DFT results

the first intermediate in the aqueous cleavage of the In-O bond of In(OH)2(H2O)-OZn(OH)(H2O)2 (a cluster model of an oxide of In, Ga, Zn or Sn, such as IGZO or ITO) by F⁻, 3 further explicit waters, etchant at 1 mol/L, a path on which the metal first binds the new group; at this point: with the bond whole and a new group other than water on the metal / ωB97M-V/SMD//B3LYP-D4 / bond order (Wiberg) of the In–O linkage to the departing fragment: 0.32 / net atomic charge of the indium centre from intrinsic atomic orbitals: 1.54 e / intrinsic atomic orbital (IAO) charge of the departing oxygen: -0.99 e / Wiberg bond index of the newly formed In–F bond: 0.40
(Ba, Mo) co-doped monoclinic ZrO₂ (P21/c) with 3.12% Ba and 3.12% Mo on the cation sites, cell and ions relaxed to zero stress, single Zr₃₀BaMoO₆₄ SQS cell / r2SCAN+rVV10 / monoclinic β angle: 98.6 degrees / crystal volume per cation-sublattice site: 35.22 Å3